Computed values

At the TASK on r2SCAN geometries level, Zn2SnO4 (P4122) doped to 1.5×10²¹ cm⁻³ with Hf on the Zn sublattice (6.25% of sites) (r2SCAN cell dimensions of the dopant-free crystal, periodic neutral dopants on 6-coordinate sites with O ligands, local point group 2, spin-orbit effects excluded) (remark: the same calculation in HSE06 missed its lab check; another form is close in energy, and other methods may prefer it) shows an optical effective mass for E ∥ c (pure host, rigid bands, equal electron count) of 0.599 m₀ and a rigid-band optical mass m*_opt perpendicular to c of the undoped crystal at matched electron density of 0.630 m₀.
According to TASK on r2SCAN geometries, Zn2SnO4 (P4122) with In on 6.25% of the Zn sites (1.5×10²¹ cm⁻³) (periodic array of neutral dopants, site beside 6 O, at the undoped r2SCAN lattice, site symmetry 2, no spin-orbit coupling) (remark: the same calculation in HSE06 missed its lab check; another form is close in energy, and other methods may prefer it) has an optical effective mass for E ∥ c (pure host, rigid bands, equal electron count) of 0.482 m₀ and a rigid-band optical mass m*_opt perpendicular to c of the undoped crystal at matched electron density of 0.489 m₀.
At the TASK on r2SCAN geometries level, silicon-doped GaAlAs2 (P-4m2) with [Si_Al] = 1.4×10²¹ cm⁻³ (12.5% of that sublattice) (ordered alloy, neutral dopants in a periodic supercell, undoped r2SCAN lattice parameters, without SOC) (remark: the same calculation in HSE06 missed its lab check) shows an optical effective mass for E ∥ c (pure host, rigid bands, equal electron count) of 0.422 m₀ and a rigid-band optical mass m*_opt perpendicular to c of the undoped crystal at matched electron density of 0.364 m₀.
At the LAK on r2SCAN geometries level, InN (hexagonal, P63mc) with 6.25% Sn occupancy on the In site (2.0×10²¹ cm⁻³) (periodic charge-neutral doping, pristine r2SCAN lattice constants, SOC not included) (remark: the same calculation in HSE06 missed its lab check) shows an optical effective mass for E ∥ c (pure host, rigid bands, equal electron count) of 0.532 m₀ and a rigid-band optical mass m*_opt perpendicular to c of the undoped crystal at matched electron density of 0.569 m₀.